1. Bi2MnAlO6 (P4/mmm), at 8 GPa: DFT-PBE (remark: doubtful) magnetic moment 0.4 μB/atom
2. L11 PtCu: DFT-PBE (remark: doubtful) density of states within about 0.2 eV of the Fermi level 0.438 states/eV per atom
3. ordered MgS0.8Te0.2 (R-3m): LAK (remark: doubtful: it includes the strain energy of another functional's geometry) formation energy -1.4 eV/atom
4. laitakarite (Bi4Se3) (R-3m), +1.6% biaxial strain in the (0001) plane: PET-OMAD-S+D3(BJ) (machine-learned potential) energy relative to the unstrained cell 1.827 meV/atom, mean in-plane stress, positive in tension 0.696 GPa